Calculated properties

| Formula | Symmetry | Case | Functional | Remark | Result |
|---|---|---|---|---|---|
| reaction Cu(P(CH3)3)(Cp)* → Cu(cyclo[CCHCHCHCH])(P(CH3)3)* + H* on Al-terminated θ-CuAl2(001) precovered with 6.0 C2H5 per nm² | - | slab cell with a surface area of 1.83 nm² | harmonic transition-state theory on optB88-vdW//rev-vdW-DF2 | the same calculation in rev-vdW-DF2 missed its lab check on clean surfaces' barriers; the barrier may be too high, as the path starts above the reactants' lowest state; the surface itself rearranges; the layer rearranges into a higher form than its reference, and a lower one may exist; the search may have missed a lower arrangement of the layer; may be too fast, as any rise to the separated fragments isn't counted | log10(reaction probability per collision from the gas) at 300 °C, site blocking by the layer ignored -24.7 |
| gaseous Ru(C4H6)(CO) | - | name: (butadiene)(carbonyl)ruthenium | G0W0@ωB97X-D3(BJ)//ωB97X-D3(BJ) | not checked against measurements | negative of the energy of occupied level 13 relative to vacuum, counted from the highest, degenerate levels grouped 17.9 eV; negative of the energy of occupied level 14 relative to vacuum, counted from the highest, degenerate levels grouped 20.7 eV; negative of the energy of occupied level 15 relative to vacuum, counted from the highest, degenerate levels grouped 22.8 eV; negative of the energy of occupied level 16 relative to vacuum, counted from the highest, degenerate levels grouped 25.6 eV; negative of the energy of occupied level 17 relative to vacuum, counted from the highest, degenerate levels grouped 33.5 eV |
| Si0.5Ge0.5(100), with OH on each dimer's Si and H on its Ge, on alternate sides of the row | - | band of the Ge-H stretch of GeH bonded to three Si (one mode per cell) at the reacting site after the step O-H* + MoO2Cl2 → O-MoO2Cl* + HCl, 1.2 nm² cell | PBEsol | one random arrangement of the alloy; the product may have lower forms | mean internuclear distance r of the bonds taking part in the stretch 1.543 angstrom |
| amorphous In-Zn oxide (In:Zn = 5:1) | - | O atom (bonded to 3 In and 1 Zn; 3.88 Å from the defect) at an O vacancy with one H 4.1 Å away (charge +1; as H on metal; the missing O was bonded to 4 In; the metals nearest to the vacant site are In at 2.2 Å, In at 2.3 Å, In at 2.5 Å, In at 2.7 Å and Zn at 2.9 Å) | r2SCAN | not checked against measurements; a learned potential made the glass; without the cell's charged background, about 0.2 eV higher per unit of positive charge; with the core hole its sign may differ | initial-state O 1s binding energy relative to the average for oxygen in the defect-free film 0.20 eV; initial-state ΔBE(O 1s) vs. the same atom without the defect 0.05 eV |
| F absorbed interstitially just under the Si-terminated ZrSi₂(021) surface | - | axes c < a < b, 1.6 F atoms/nm², most stable site 2.58–5.16 Å below the surface | BEEF-vdW on rescaled rev-vdW-DF2 geometries | the same calculation in rev-vdW-DF2 missed its lab check on pure metals | absorption energy of fluorine with respect to gaseous HF minus half a molecule of H₂ (negative values are exothermic) 1.66 eV; energy relative to adsorbed F 3.05 eV |
| C on Si's site near the interface of nitrided SiO2 on the polar faces of 4H-SiC | - | 3.9 Å into the 4H-SiC from interface 2, the C face, (000-1), of 4H-SiC against nitrided SiO2, at a site bonded to 4 C | TASK | one site in one model; shallow levels aren't counted | favoured charge state with the Fermi energy at the 4H-SiC VBM 0.00 e; equilibrium defect charge with EF aligned to the bottom of the conduction band of 4H-SiC -2 e |
| amorphous In-Ga oxide (In:Ga = 1:2) | - | O atom (bonded to 2 In and 2 Ga; 3.95 Å from the defect) at an O vacancy (charge +2; the missing O was bonded to 2 In and 2 Ga; nearest metals Ga at 2.3 Å, In at 2.4 Å, Ga at 2.4 Å, In at 2.4 Å and Ga at 3.3 Å) | LAK on r2SCAN geometries | such values missed their lab check; a learned potential made the glass | NQCC C_Q for ¹⁷O -3.29 MHz |
| SiF₃N(CH₃)₂ on the Si/Ti-terminated (0001) surface of Ti₅Si₃ | - | - | detailed balance with unit sticking on rev-vdW-DF2 | this method missed its lab check on binding energies; the program warned about an electronic state | log10 of the desorption rate constant in s⁻¹ at 200 °C -2.9; log10 of the desorption rate constant in s⁻¹ at 300 °C 0.9; log10 of the desorption rate constant in s⁻¹ at 400 °C 3.5 |
| fluorinated β-Ga2O3(010), with 11.6 F per nm² | - | reaction Ga* + 3 F* + NH3(g) → Ga vacancy + GaF2(NH2)(g) + HF(g) at a top Ga atom (originally bonded to 3 F and 2 O), 1.37 nm² cell | HSE06-D3(BJ)//r2SCAN+rVV10 | r2SCAN+rVV10 missed its lab check on which materials etch; the surface is metastable, as it has a lower form | overall reaction energy per atom removed 4.55 eV |
| gaseous Te(OH)(OtBu) | - | name: (tert-butoxo)(hydroxo)tellurium | CCSD(T)//ωB97X-D3(BJ) | not checked against measurements | vertical ionization energy 8.10 eV; adiabatic IP 7.84 eV; adiabatic electron affinity EA_ad 1.04 eV; vertical electron detachment energy of the anion 2.71 eV |
| HfAl₂O₅ with an amorphous structure | - | reaction Al-O + H2 → Al-H + H-O of one molecule with one Al-O bond, for cleavage of one 1.8 Å bond selected for a low transition-state energy, where the attacked Al has 4 O neighbors and the departing O has 3 Al neighbors, with angles of 120° and 131° to the bond at that O | rev-vdW-DF2 on r2SCAN+rVV10 geometries | barely checked against measurements; a learned potential made the glass; other bonds change too; probably about 0.2 eV too low, to judge by coupled cluster on molecules; the search is unsure in glasses with a metal; includes a lasting rearrangement of the glass | ETS (vs. free gas + empty glass) 0.97 eV |
| the reaction CH3OH* → CH3O* + H* on Ir(211) precovered with 1.8 CH2CHCH2 per nm² | - | 1.09 nm² cell | r2SCAN+rVV10//rev-vdW-DF2 | not checked against measurements | energy of reaction with all species adsorbed separately -0.87 eV |
| Bi substituting for Ta in amorphous Ta₄₀W₃₅Si₂₅ | - | averaged over sites | r2SCAN | not checked against measurements; a learned potential made the glass; only 2 sites gave a value | ΔE_sub, reference: bulk Bi, bulk Ta 3.62 eV |
| (101)-oriented alpha-cristobalite SiO₂ with 4.9 Q3 Si-OH surface sites per nm² | - | band of the Si-O stretch of O bonded to Si and Zn (mixed with the Zn-O stretch of O bonded to Si and Zn; one mode per cell) at the reacting site before the step Zn-O-H* + Hf(NMe2)4 → Zn-O-Hf(NMe2)3* + HNMe2 (earlier: ZnMe2 binds at O-H and loses Me as CH4, then H2O replaces the grafted group's Me with OH, releasing CH4), 1.6 nm² per periodic cell | PBEsol | not checked against measurements; rough, from few k-points | per-cell infrared absorption intensity summed over x and y in the surface plane 160 km/mol |
| magnesium monoxide (MgO) | - | Ga_{Mg}–Hᵢ complex, q = -2, C3v | RPBE at r2SCAN's lattice | - | bond length r(H–Ga) at the defect centre (78-site cell, one-point Brillouin-zone sampling) 1.721 angstrom |
| amorphous In-Ga-Zn oxide (In:Ga:Zn = 3:1:2) | - | O atom (bonded to 1 Ga and 3 Zn; to 1 Ga and 2 Zn without the defect; 2.88 Å from the defect) at an O vacancy with one H 2.8 Å away (charge -1; as H on metal; the missing O was bonded to 2 In, 1 Ga and 1 Zn; the metals nearest to the vacant site are In at 1.5 Å, In at 2.1 Å, Zn at 2.2 Å, Ga at 2.2 Å and Ga at 3.4 Å) | r2SCAN | not checked against measurements; a learned potential made the glass; metals trap two of the electrons, and in HSE06 such forms are almost never as stable as charge +1; without the cell's charged background, about 0.2 eV higher per unit of positive charge; with the core hole its sign may differ | initial-state O 1s binding energy relative to the average for oxygen in the defect-free film -0.52 eV; initial-state ΔBE(O 1s) vs. the same atom without the defect 0.21 eV |
| SiH3SiHSiH3 adsorbed on Si-terminated tetragonal MoSi2(112) precovered with 2.4 (CH3)3CN per nm² | - | 1.65 nm² cell | RPBE//rev-vdW-DF2 | the same calculation in rev-vdW-DF2 missed its lab check on clean surfaces; the layer rearranges into a higher form than its reference, and a lower one may exist; the clean surface's cell may differ in width | change in adsorbate binding energy from the clean surface (positive = weakened, negative = strengthened) 1.23 eV |
| GaN(101̄0) terminated with one F per top Ga and one H per top N, after adsorption of 6.1 HF per nm² | - | removal of one surface atom as NH3(g), 0.99 nm² slab cell | r2SCAN+rVV10 | not checked against measurements; a rebuilt layer, which a real surface needn't reach; an upper bound | energy cost of removal at the easiest site found, with any ligands abstracted from the surface 1.51 eV |
| a shorted capacitor of polar (Pca21) Hf0.5Zr0.5O2 (001) between O-ended IrO2(100) electrodes | - | 8 cation planes thick, ordered alloy, rutile IrO2 strained to fit the film, abrupt single-domain model, polarization counted from cubic fluorite, with 1 O removed for each outermost cation at its top interface, polarized away from the top interface | PBEsol with a finer k-mesh on r2SCAN+rVV10 geometries | not checked against measurements; an electrode reconstructed; the reference film became distorted at an interface; includes any change in the interface's reconstruction | reduction energy of the stoichiometric interface (relative to O₂ at 0 K, uncorrected) 3.00 eV per O removed |
| Cl diffusion along the coincidence interface of W(001) with TiN(001) | - | lattices matched 8:9 by surface cells, in-plane rotation 45°, TiN lattice strained to fit by -0.2% and -0.2% | r2SCAN | this method missed its lab check; an idealized interface; may depend on the cell's width | Cl interstitial(cy) migration barrier along [1̄00] 2.80 eV |
| α-aluminum(III) oxide | No. 167 | Niᵢ, net charge +2, spin quantum number 1, approx. S₆ local symmetry | HSE06 | - | summed spin population Σρ(Al) -0.01 electrons; summed spin population Σρ(Ni) 1.63 electrons; summed spin population Σρ(O) 0.38 electrons |
| niobium subnitride (Nb₂N) | No. 162 | O hopping between interstitial positions | r2SCAN | not checked against measurements | Em in the (001) plane (w/o ZPE) 1.73 eV; ZPE-corrected diffusion barrier in the (001) plane 1.70 eV |
| amorphous Al₂O₃ film on a monolayer of WSe₂ | - | O atom (bonded to 2 Al at 1.71 to 1.75 Å with an angle of 132°; 0.0 Å from the defect's centre; 1.3 Å into the amorphous Al2O3 from the interface) at an O dangling bond (backed by two Al) (charge -1; 1.3 Å into the amorphous Al2O3 from the interface) in a stack | PBEsol ΔSCF on HSE06+D3(BJ) geometries | atoms' shifts narrowly missed their lab check; one small model of the interface | EB − ⟨EB⟩ for O 1s (average taken inside the amorphous Al₂O₃ without the defect) -2.17 eV; initial-state term of the O 1s XPS chemical shift, measured from the mean peak position within the amorphous Al₂O₃ layer of the model without the defect -1.66 eV; O 1s binding energy shift arising from final-state effects, relative to the average line inside the amorphous Al₂O₃ in the absence of the defect -0.51 eV |
| Si | Fd-3m | interstitial W at the 90° Shockley partial, Burgers vector 1/6⟨112⟩, line along ⟨110⟩, glide plane (111), core structure: glide set, with the single-period reconstruction, one defect per 15.4 Å of line | r2SCAN | not checked against measurements | ε(+1/0) − E_VBM in the bulk 0.12 eV |
| a single Mn adatom on Al(111) | - | unreacted with the surface | RPBE | the same calculation in r2SCAN+rVV10 missed its lab check | adatom adsorption energy vs. free atom, sign chosen so that positive means bound 1.85 eV |
| a-GaZnO (Ga:Zn = 1:2) | - | H atom (neighbours Zn at 1.63 Å (which has 3 O), Zn at 1.69 Å (3 O); nearest O at 2.29 and 2.58 Å) at an O vacancy with one H 3.9 Å away (charge -1; as H on metal; the missing O was bonded to 4 Zn; the metals nearest to the vacant site are Zn at 1.6 Å, Zn at 1.8 Å, Zn at 1.9 Å, Zn at 2.1 Å and Zn at 2.9 Å) | HSE06 on r2SCAN geometries | such values missed their lab check, which had only other elements; a learned potential made the glass; it may ionize in a larger cell; metals trap two of the electrons, and in HSE06 such forms are almost never as stable as charge +1 | electric quadrupole coupling constant C_Q of the ²H nucleus -0.052 MHz; ηQ 0.76 |
| hydroxylated wurtzite ZnO(101̄0) with 3.0 terminal OH, 3.0 bridging OH and 3.0 H₂O per nm² | - | reaction O-H* + Hf(NMe2)4 → O-Hf(NMe2)3* + HNMe2 (first ligand exchange), in-plane supercell area 1.34 nm² | r2SCAN+rVV10 | - | zero-point vibrational energy (ZPVE) correction to the barrier height, measured from the adsorbed state -0.04 eV; ZPE(TS) − ZPE(separated reactants) -0.05 eV; ΔE_ZPE of adsorption, prior to reaction 0.00 eV; change in the reaction energy on including ZPE, for separated reactants going to separated products 0.01 eV |
| Pca2₁ HfO₂ with Si on 3.12% and Sn on 3.12% of the cation sites | - | stress-free cell, one SQS of composition Hf₃₀SiSnO₆₄, uniform +P to -P reversal, polar ↔ spacer layers | PBEsol | not checked against measurements; another path to the same state is lower | ferroelectric switching barrier 53.1 meV per formula unit |
| Si₂N₂O/Si(001) interface with a nearby oxygen vacancy | - | z = 2.7 Å into a-Si₂N₂O (z = 0 at interface 1), bonding neighbors: 2 Si | HSE06 | one site in one model; the defect moves or rebonds away from this site | net magnetic moment (spin only) in charge state 0 0.00 Bohr magnetons; minimum Si–Si distance across the vacancy (q = 0) 2.41 angstrom |
| aqueous cleavage of the Ge-Si bond of Ge(OH)-Si at a corner of a ten-atom cage cut from silicon and capped with H, as on a (111) face, with Si elsewhere (a cluster model of SiGe) by F⁻ | - | microsolvated by 3 additional H2O, c(etchant) = 1 mol/L, direct path without an adduct | PBE0-D3(BJ)/SMD//B3LYP-D4 | this method missed its lab check; ωB97M-V's barriers for Ge and SiGe are far above those from measured etch rates | Δ‡G at 25 °C (greatest increase from the reactants or any preceding local minimum) 146.6 kJ mol⁻¹; log10 of the per-bond transition state theory rate in s⁻¹ at 25 °C in 1 M etchant -12.9 |
| interstitial H in a non-crystalline In-W-Zn mixed oxide (In:W:Zn = 3:1:2 by moles of metal) | - | N = 155 atoms, sample 6, EF − E_CBM = 0, with respect to ½H₂ | r2SCAN | a learned potential made the glass; not checked against measurements | formation energy at the most stable site in charge state +1 -0.79 eV; energy of formation at the most favourable site (charge -1, only the hydride included at -1) -0.21 eV |
| rutile titanium(IV) oxide | No. 136 | Os_{Ti}, spin magnetic moments of 1 and 0 μB in charge states -1 and -2, respectively | DD-r2SCAN | the spin is unsure; depends on the cell's size; such values missed their lab check | optical ionization energy (vertical) for electron detrapping from charge -2 0.88 eV |